SiH2I on Si-terminated NbSi2(10-12) | rev-vdW-DF2 (remark: this method missed its lab check; a bond is so stretched that an adsorbate may be little more than its pieces) | formation energy (against SiH4(g), HI(g) and H2(g)): -2.04 eV
Ir(Me-amd) adsorbed on Ir(111), Me-amd: N,N'-dimethylacetamidinate | RPBE//rev-vdW-DF2 (remark: the same calculation in rev-vdW-DF2 missed its lab check) | formation energy (against Ir(s), CH4(g), NH3(g) and H2(g)): 5.80 eV
AlH(acac) surface species on the (111) facet of Cu, acac: acetylacetonate | optB88-vdW//rev-vdW-DF2 (remark: the same calculation in rev-vdW-DF2 missed its lab check) | formation energy (against Al(s), CH4(g), H2O(g) and H2(g)): 2.40 eV
c-[C(CH(CH2)2)CCHC(CH3)(O)CCH] adsorbed on Ru(10-15) | RPBE//rev-vdW-DF2 (remark: the same calculation in rev-vdW-DF2 missed its lab check) | formation energy (against CH4(g), H2O(g) and H2(g)): 13.03 eV